Simulation summary

Q: What does ωB97X-D3(BJ) give for the transition state of the gas-phase ligand exchange Ni(dmap)2 + Si2H6 → NiH(dmap) + CH3N(CH3)CH2CH(CH3)OSiH2SiH3 (triplet path, step 2 of 2; dmap: 1-dimethylamino-2-propoxide)?
A: The Si-O distance (bond that the reaction forms) is 1.83 Å and the Si-O Mayer bond order (bond that the reaction forms) is 0.64.